AlInO₃ [R3̄c] | DFT-PBEsol | unit-cell edge length a 5.182 Å | lattice constant c 12.84 Å | crystal density 6.331 g cm⁻³ | mean nearest-neighbour (NN) spacing 1.943 Å
Sn₅MgO₆ [P4mm] | PBE+D3(BJ) | unit-cell edge length a 3.864 Å | lattice constant c 13.94 Å | crystal density 5.697 g cm⁻³ | mean nearest-neighbour (NN) spacing 2.177 Å
ReTiS₄, 2D sheet | DFT-PBEsol | unit-cell edge length a 3.157 Å | b-axis lattice constant 5.557 Å | mean nearest-neighbour (NN) spacing 2.373 Å | z_max − z_min of the atomic positions 3.079 Å | shortest Ti–X distance (X in the first shell) 2.379 Å | longest Ti bond length in the first coordination shell 2.448 Å
La2RuAlO6 [P4/mmm], at 16 GPa | DFT-PBEsol | unit-cell edge length a 3.771 Å | lattice constant c 7.520 Å | crystal density 7.791 g cm⁻³ | mean nearest-neighbour (NN) spacing 2.012 Å | shortest Ru–X distance (X in the first shell) 1.886 Å | longest Ru bond length in the first coordination shell 1.962 Å
AlZn₂Li₂Sb [R3m], -1% uniaxial strain along [0001] | DFT (LDA) | unit-cell edge length a 4.359 Å | lattice constant c 19.06 Å | crystal density 4.660 g cm⁻³ | mean nearest-neighbour (NN) spacing 2.614 Å | shortest Li–X distance (X in the first shell) 2.666 Å | longest Li bond length in the first coordination shell 3.283 Å
BiSbCl [Cm] | PBE+D3(BJ) | unit-cell edge length a 18.56 Å | b-axis lattice constant 4.225 Å | lattice constant c 12.18 Å | crystal density 6.635 g cm⁻³ | mean nearest-neighbour (NN) spacing 2.716 Å | ∠(a, c) of the conventional cell 129.9 degrees
ordered In₀.₅Al₀.₅N [P3m1] | DFT-PBE | unit-cell edge length a 3.347 Å | lattice constant c 16.41 Å | crystal density 5.313 g cm⁻³ | mean nearest-neighbour (NN) spacing 1.992 Å | shortest Al–X distance (X in the first shell) 1.883 Å | longest Al bond length in the first coordination shell 2.007 Å
Al₂GaN₃ [P3m1] | DFT-PBE | unit-cell edge length a 3.148 Å | lattice constant c 7.712 Å | crystal density 4.158 g cm⁻³ | mean nearest-neighbour (NN) spacing 1.913 Å